Computed values

pristine (-111) facet of m-HfO2, C atom (bonded to O and 2 C) of intact adsorbed hexafluoroacetylacetone (enol), coverage 0.76 per nm²
functional: r2SCAN+rVV10
remark: at best metastable, as a reacted form is lower
interatomic distance between bonded C and O atoms: 1.30 Å
shortest C-C bond distance: 1.35 Å
upper end of the C–C bond-length range: 1.53 Å
z − z(top heavy atom of the adsorbate-free surface): 1.6 Å

Si(100)-(2×1), with one H on each dimer atom, band of the Si-Si stretch of Si bonded to three C and Si (mixed with the motion of the slab's own bonds; one mode per cell) at the reacting site after the step Si-H* + SiMe3Cl → Si-SiMe3* + HCl, 1.2 nm² cell
functional: PBEsol
remark: the product may have lower forms
mean bond distance of the stretching bonds: 2.372 Å

gas-phase oxidative addition Ru(C2H5)Cp(CO) + H2O → RuH(C2H5)Cp(OH)(CO)
functional: PW6B95-D3(BJ)//ωB97X-D3(BJ)
remark: the same calculation in ωB97M-V missed its lab check on transition metals' reaction enthalpies; a species has a lower, rearranged form
enthalpy of reaction at 298 K: 76.4 kJ/mol

gas-phase dissociative ionization e⁻ + Sn(tBu)(NMe2)2 → Sn(tBu)(NMe2) + NMe2⁺ + 2 e⁻
functional: PBE0-D3(BJ)//ωB97X-D3(BJ)
remark: not checked against measurements; a ground state's spin is unsure; the ion is taken intact, though it has a lower isomer
thermodynamic threshold energy at 0 K: 9.86 eV

single gas-phase pair of neutral Se and Ir atoms, lowest electronic state found, classical scattering by the repulsive part of the potential, by centre-of-mass energy
functional: scalar-relativistic ωB97M-V
remark: not checked against measurements
transport cross section at 100 eV: 4.73 Å²
transport cross section at 300 eV: 3.14 Å²
transport cross section at 1000 eV: 1.78 Å²
transport cross section at 3000 eV: 0.991 Å²

the aqueous cleavage of the Si-O bond of Si(OH)F2-OSiH3 (a cluster model of SiO2) by water (helped by acetic acid), 3 further explicit waters, etchant at 1 mol/L, associative path
functional: ωB97M-V/SMD//B3LYP-D4
remark: this method missed its lab check
relative free energy ΔG of the adduct INT3 at 25 °C with the separated reactants as reference: 39.5 kJ/mol
Gibbs energy ΔG of the post-reactive complex relative to the reactants at infinite separation (25 °C): 23.1 kJ/mol

alpha-quartz SiO2 [P3221], vanadium (V, which isn't a vacancy) on Si's site, charge 0, spin 1/2, about C2 symmetry, nucleus: O with 1 Si at 1.62 Å and 1 V at 1.76 Å, 1.76 Å from the atom with the most spin, mean of 2 alike
functional: PBEsol on HSE06 geometries
a_iso(¹⁷O): 1.93 MHz
oxygen-17 anisotropic hyperfine constant b, defined by A∥ = a + 2b: -5.61 MHz
¹⁷O NQCC: -3.02 MHz
integrated spin magnetization in the atom's Voronoi volume: 0.018 electrons

gas-phase dissociative ionization e⁻ + MoO(NMe2) → Mo(NMe2)⁺ + O + 2 e⁻
functional: ωB97M-V//ωB97X-D3(BJ)
remark: not checked against measurements
thermodynamic threshold energy at 0 K: 12.69 eV

Ni(dmap)2 adsorbed on Al/Ni-terminated NiAl(110) precovered with 12.2 Al per nm², 1.64 nm² cell, dmap: 1-dimethylamino-2-propoxide
functional: rev-vdW-DF2
remark: this method missed its lab check on clean surfaces
binding energy to the surface (negative if bound): -1.81 eV
change in adsorption energy relative to the clean surface (positive = weaker binding): 0.22 eV

TiN(111), with a full layer of O in the places of the next N, and H on one O in three, reaction O-H* + Mo(cht)(CO)3 → O-Mo(CO)3(cht·H)* (Mo(cht)(CO)3 = tricarbonyl(cycloheptatriene)molybdenum), 0.93 nm² cell, gas at 10 Pa
functional: transition-state theory on optB88-vdW//r2SCAN+rVV10
remark: r2SCAN+rVV10 missed its lab check on sticking probabilities; a higher saddle may lie on the way; a lower path may exist; crowded by its periodic images; with estimated vibrations
Arrhenius activation energy referenced to the adsorbed state at 250 °C: 1.19 eV
log k (base 10, k in s⁻¹) for the surface reaction from the adsorbed state at 250 °C: 1.8
log₁₀ of the forward reaction rate per surface site (s⁻¹) at 250 °C, back reaction ignored: -3.2

hydroxyl-terminated α-Al2O3(0001), 15.3 bridging OH per nm², reaction O-H* + Si2Cl6 → O-Si(SiCl3)Cl2* + HCl (first ligand exchange; SiCl3 = trichlorosilyl), 1.37 nm² cell
functional: rev-vdW-DF2//r2SCAN+rVV10
remark: not checked against measurements; other bonds change too
net reaction energy including product desorption, from separated reactants to separated products: -0.47 eV
energy of reaction from isolated reactants to adsorbed products, before any product desorbs: -1.12 eV
desorption energy E_des (gaseous product): 0.65 eV

the reaction CNH2* → NH2* + C* on Al-terminated Al3Ta(110)
functional: rev-vdW-DF2
remark: this method missed its lab check
Ea from the adsorbed reactant: 0.78 eV

CH2C(CH)CH2/t-WSi2(112) (Si-terminated)
functional: r2SCAN+rVV10//rev-vdW-DF2
remark: the same calculation in rev-vdW-DF2 missed its lab check
formation energy referenced to gas-phase CH4 and H2: 3.64 eV

amorphous InGaZnO4 generated with a cooling rate of 3 K/ps, Zn atom (neighbours O at 1.96, 1.96, 2.00, 2.14 and 2.34 Å; nearest metal Ga at 2.80 Å; 3.02 Å from the defect) at interstitial H (charge +1; as a hydroxyl; nearest metals Zn at 2.4 Å, In at 2.7 Å, Zn at 2.9 Å, Ga at 3.0 Å and Zn at 3.0 Å)
functional: r2SCAN ΔSCF
remark: not checked against measurements; a learned potential made the glass; includes a lasting rearrangement of the glass; without the cell's charged background, about 0.2 eV higher per unit of positive charge
Zn 2p core-level binding energy shift relative to the Zn average in the defect-free film: -0.18 eV

amorphous TiO2 with 4.1 OH per nm², H2 adsorbed on a full inhibitor layer of trimethoxy(propyl)silane (bound by Si(nPr)(OMe)3 + H* → SiC5H13O2* + CH4O; 2.0 per nm²), 1.46 nm² cell
functional: r2SCAN+rVV10
remark: this method missed its lab check on layers' densities and losses; one patch of a glass that a learned potential made
energy of molecular adsorption, with negative values meaning bound: -0.11 eV

zinc-blende GeSi [F-43m], Bi on Si's site, ordered model, charge +1, no free-carrier scattering, 1e20 defects/cm³, 300 K, relaxation-time approximation
functional: HSE06 (partly with r2SCAN force constants) + T-matrix and Boltzmann transport
remark: the same calculation in r2SCAN missed its lab check on dopants that give free carriers; from a small supercell, whose images affect the defect strongly; the real, disordered material conducts heat much less well
ν at 50% cumulative κL: 2.6 THz
MFP at the 50% point of the phonon thermal conductivity accumulation function: 110 nm

second transition state in the aqueous cleavage of the Si-O bond of Si(OH)3-OAs(OH)2 (a cluster model of arsenic-doped oxide) by HF2⁻, 3 further explicit waters, etchant at 1 mol/L, associative path; at this point: H transfer
functional: B3LYP-D4/C-PCM
Si(central)–O(leaving) bond length: 1.852 Å
imaginary frequency (absolute value): 237 cm⁻¹

non-crystalline RuO2 skin on Ru(0001) carrying 3.8 OH groups per nm² (native oxide of ruthenium, modelled), reaction O-H* + Ru(EtCp)2 → O-Ru(EtCp)* + EtCpH (Ru(EtCp)2 = bis(ethylcyclopentadienyl)ruthenium) at a full inhibitor layer of (dimethylamino)trimethylsilane (bound by SiMe3(NMe2) + H* → SiC3H9* + C2H7N; 2.5 per nm²), less one molecule per cell,, 1.57 nm² cell
functional: r2SCAN+rVV10
remark: an unconfirmed saddle; its electronic state is in doubt; one patch of a glass that a learned potential made
q_Bader of the reacting O atom at the transition state: -0.95 e
q_Bader of the reacting H atom at the transition state: 0.38 e
q_Bader of the reacting Ru atom at the transition state: 0.92 e
q_Bader of the reacting C atom at the transition state: -0.14 e

conversion of singlet octahedral [InF(OH)(H2O)4]⁺ to singlet trigonal bipyramidal [InF(OH)(H2O)3]⁺ in aqueous solution, balanced by liquid water
functional: PBE0-D3(BJ)/SMD//B3LYP-D4 with no outer waters
remark: not checked against measurements
ΔG° at 25 °C: 10.3 kJ/mol

the gas-phase dissociation C2HF → C2H + F, parent molecule: fluoroacetylene
functional: CCSD(T)//ωB97X-D3(BJ)
remark: not checked against measurements
energy required to break the bond at T = 0 K: 5.53 eV

Pb [Fm-3m, no. 225], close-packed B-type step (triangular microfacet) on the (111) surface, unreconstructed, one layer high, from the vicinal (332) surface with terraces 16.1 Å wide
functional: r2SCAN+rVV10 on rescaled PBEsol geometries
remark: rough, as it depends on the slab's thickness; such dipoles came out smaller than the few measured ones
step dipole moment per repeat unit (positive when it reduces the work function): -0.004 D

gaseous SbF2Br, name: bromodifluoroantimony
functional: binary-encounter-Bethe (BEB) theory on Hartree-Fock orbitals with an ωB97M-V threshold
remark: not checked against measurements
Maxwellian EII rate coefficient at kT_e = 2 eV: 1.5e-16 m³/s
Maxwellian EII rate coefficient at kT_e = 3 eV: 1.4e-15 m³/s
Maxwellian EII rate coefficient at kT_e = 5 eV: 1e-14 m³/s
Maxwellian EII rate coefficient at kT_e = 10 eV: 5.7e-14 m³/s

Cu(100), with half a layer of Cl in fourfold hollows (c(2×2)), (dimethylamino)trimethylsilane adsorbed, 1.01 nm² cell
functional: r2SCAN+rVV10
adsorption-induced dipole moment per cell, positive if its positive end points away from the surface: 0.30 e Å
work function change ΔΦ on adsorption: -0.53 eV
ZPE correction to E_ads: 0.01 eV
harmonic-limit adsorption entropy at 250 °C, 1 bar: -168 J/(mol K)

a free-standing (001) film of 6 cation layers cut from monoclinic (P21/c) ZrO2, with 1 × (O replaced by 2 Cl) on each face per 27 Å² cell
functional: r2SCAN+rVV10
remark: not checked against measurements; the k-mesh can miss a band edge
electron affinity E_vac − EC (bulk EC, avg. of both faces): 4.25 eV

a-InGaZnO (In:Ga:Zn = 1:3:2), O atom (neighbours Ga at 1.85 Å (which has 4 O), Ga at 1.88 Å (4 O), In at 2.12 Å (5 O); 2.57 Å from the defect) at an O vacancy (charge 0; the missing O was bonded to 1 In, 1 Ga and 1 Zn; nearest metals Zn at 1.5 Å, Ga at 1.6 Å, In at 2.5 Å, Ga at 3.1 Å and Ga at 3.1 Å)
functional: LAK ΔSCF on r2SCAN geometries
remark: not checked against measurements; a learned potential made the glass
O 1s core-level binding energy shift relative to the O average in the defect-free film: 0.62 eV

wurtzite AlN containing 41.7 at.% gadolinium relative to total cations, stress-free, one quasi-random Al28Gd20N48 cell, uniform polarization reversal through the layered hexagonal structure
functional: LDA
remark: the same calculation in r2SCAN+rVV10 missed its lab check; real films switch at far lower fields
intrinsic Ec from the steepest slope of the path (forward): 16.7 MV/cm
ideal coercive field from the steepest point of the switching energy profile, backward: 19.9 MV/cm

gaseous BMe2(NMe3), name: dimethyl(trimethylamine)boron
functional: ωB97M-V without VV10//ωB97X-D3(BJ)
magnitude of the dipole moment: 4.81 D

bare Ru(0001), reaction [C4H10O3P]H* + Hf(NMe2)4 → [C4H10O3P]Hf(NMe2)3* + HNMe2 (Hf(NMe2)4 = tetrakis(dimethylamido)hafnium) at a full inhibitor layer of butylphosphonic acid (bound by BuPO3H2 → PC4H10O3* + ½ H2; 5.7 per nm²), 1.57 nm² cell, gas at 10 Pa
functional: transition-state theory on optB88-vdW//r2SCAN+rVV10
remark: not checked against measurements; a lower path may exist; from a constrained structure, not a true saddle; the final products' energy is unknown; the reference layer relaxed to a lower form; with estimated vibrations
log10(r_net / s⁻¹) per site at 150 °C, competing reactions neglected: -65.4
log10(r_net / s⁻¹) per site at 250 °C, competing reactions neglected: -54.2
log10(r_net / s⁻¹) per site at 350 °C, competing reactions neglected: -46.5

HCOO(ads) on Rh(211)
functional: optB88-vdW//rev-vdW-DF2
remark: the same calculation in rev-vdW-DF2 missed its lab check
formation energy w.r.t. H2O(g) + CH4(g) + H2(g): 0.56 eV

a-Si3N4 surface bearing 4.3 NH2 groups and 4.3 NH groups per nm², reaction N-H* + HfCp(OMe)3 → N-Hf(C5H5)(OMe)2* + MeOH (HfCp(OMe)3 = (cyclopentadienyl)trimethoxohafnium) at a full inhibitor layer of acetylacetone (enol) (bound by Hacac + NH2* → C5H7O2* + NH3; 3.4 per nm²), 1.16 nm² cell, gas at 10 Pa
functional: transition-state theory on rev-vdW-DF2//r2SCAN+rVV10
remark: not checked against measurements; from a constrained structure, not a true saddle; its edge-sharing tetrahedra may be unusually reactive; one patch of a glass that a learned potential made; the final products' energy is unknown; the slab has a lower form; with estimated vibrations
log10(r_net / s⁻¹) per site at 150 °C, competing reactions neglected: -52.5
log10(r_net / s⁻¹) per site at 250 °C, competing reactions neglected: -43.6
log10(r_net / s⁻¹) per site at 350 °C, competing reactions neglected: -37.4

thallium-doped germanium (Fd-3m) with a substitutional dopant concentration of 6.8×10²⁰ cm⁻³ (1.56 at.%), periodic array of neutral dopants, at the undoped r2SCAN lattice, no spin-orbit coupling, conduction band edge taken at L
functional: r²SCAN
remark: the same calculation in HSE06 missed its lab check
absorption-edge blueshift for the pristine host with as many holes and a uniform compensating background: 0.644 eV
optical effective mass of the undoped host with the same number of holes in a jellium background: 0.288 m_e
ħω_p (unscreened, undoped host with jellium background, equal hole density): 1.81 eV

gas-phase ion-pair formation e⁻ + AlMe(OMe)2 → Al(OMe)2⁺ + CH3⁻ + e⁻
functional: PBE0-D3(BJ)//ωB97X-D3(BJ)
remark: not checked against measurements
thermodynamic threshold energy at 0 K: 10.48 eV